First-principles data

At the r²SCAN+SOC level, TiPtAu (space group P4/nmm, no. 129) shows a formation energy of -0.79 eV per atom. At the GGA-PBEsol level, Ga$_{2}$BP$_{3}$ (space group I$\bar{4}$m2, no. 119) shows a formation energy of -0.22 eV per atom. At the PET-OMAD-S (machine-learned potential) level, TaPt (space group P4/mmm) shows a formation energy of -0.66 eV per atom. At the r²SCAN level, ordered Rh$_{3}$As$_{1.5}$P$_{0.5}$ (space group Fmm2, no. 42) shows a formation energy of -0.56 eV per atom. At the WC level, ZnIn$_{2}$Se$_{4}$ (space group Fd$\bar{3}$m, no. 227) (remark: doubtful: it includes the strain energy of another functional's geometry) shows a formation energy of -0.53 eV per atom. At the GGA-PBEsol level, Cs$_{2}$Sn$_{2}$BrCl$_{5}$ (space group Cm, no. 8) shows a formation energy of -1.46 eV per atom. According to HSE, Cd$_{6}$HfO$_{8}$ (space group Fm$\bar{3}$m, no. 225) has a formation energy of -1.51 eV per atom. According to r²SCAN+D3(BJ)-ATM, Ba$_{3}$SrAg$_{4}$Se$_{6}$ (space group Cm, no. 8) (remark: doubtful: it includes the strain energy of another functional's geometry) has a formation energy of -1.41 eV per atom. At the SevenNet-0 (machine-learned potential) level, Mn$_{4}$Fe$_{2}$AlPb (space group I4/mmm, no. 139) shows a formation energy of 0.19 eV per atom. According to r²SCAN+rVV10, InAl$_{3}$N$_{2}$Sb$_{2}$ (space group R3m, no. 160) (remark: doubtful: it includes the strain energy of another functional's geometry) has a formation energy of -0.16 eV per atom. According to GGA-PBEsol, CdZn3O4 (space group R3m) has a formation energy of -1.32 eV per atom. According to r²SCAN, Ca$_{2}$AlNbO$_{6}$ (space group I4/m, no. 87) has a formation energy of -3.32 eV per atom. According to GGA-PBEsol, Zr4RhGe (space group I422) has a formation energy of -0.66 eV per atom. According to DFT-LDA, V4SnTe8 (space group F-43m) (remark: doubtful: it includes the strain energy of another functional's geometry) has a formation energy of -0.26 eV per atom. According to GGA-PBEsol, Mg$_{3}$Zn$_{3}$S$_{2}$Se$_{2}$Te$_{2}$ (space group P1, no. 1) has a formation energy of -0.84 eV per atom. At the vdW-DF-cx level, MgGa$_{2}$SiN$_{4}$ (space group I$\bar{4}$2m, no. 121) (remark: doubtful: it includes the strain energy of another functional's geometry) shows a formation energy of -1.06 eV per atom. According to GGA-PBEsol, CdHfO3 (space group Cmcm) has a formation energy of -2.44 eV per atom. According to GGA-PBEsol, Sc$_{6}$IrRu$_{3}$Tl$_{2}$ (space group I4mm, no. 107) has a formation energy of -0.61 eV per atom. At the HSE level, LaLuCu$_{2}$O$_{2}$Se$_{2}$ (space group P4mm, no. 99) shows a formation energy of -2.13 eV per atom. According to MS2, Al$_{5}$N$_{2}$P$_{3}$ (space group Imm2, no. 44) (remark: doubtful: it includes the strain energy of another functional's geometry) has a formation energy of -0.87 eV per atom. According to DFT-LDA, InAlPSb (space group P222$_{1}$, no. 17) has a formation energy of -0.22 eV per atom. At the DFT-LDA level, Ru$_{2}$O$_{2}$IBr$_{3}$ (space group P1, no. 1) shows a formation energy of -1.11 eV per atom. According to PET-OMat-S+D3(BJ) (machine-learned potential), Li2YScI8 (space group C2/m) has a formation energy of -1.60 eV per atom. At the r²SCAN level, HfPdCoSi2 (space group I-4m2) shows a formation energy of -0.63 eV per atom. At the GGA-PBEsol level, Pb$_{4}$MgS$_{5}$ (space group R$\bar{3}$m, no. 166) shows a formation energy of -0.71 eV per atom. At the r²SCAN+SOC level, WPt$_{2}$ (space group I4/mmm, no. 139) shows a formation energy of -0.18 eV per atom. At the r²SCAN level, MgHgZn$_{2}$Te$_{4}$ (space group P3m1, no. 156) shows a formation energy of -0.57 eV per atom. At the PET-MAD-S 1.6+D3(BJ) (machine-learned potential) level, FrCsPb2F6 (space group Fm-3m) shows a formation energy of -2.75 eV per atom. According to r²SCAN, In$_{2}$STe$_{2}$ (space group I4$_{1}$md, no. 109) has a formation energy of -0.48 eV per atom. According to SevenNet-0 (machine-learned potential), ScGaAu$_{2}$O$_{6}$ (space group P2/m, no. 10) has a formation energy of -1.38 eV per atom. According to DFT-LDA, Y$_{3}$InO (space group Pm$\bar{3}$m, no. 221) has a formation energy of -1.69 eV per atom. According to r²SCAN, Ta$_{4}$InC$_{2}$P (space group P$\bar{6}$m2, no. 187) has a formation energy of -0.68 eV per atom.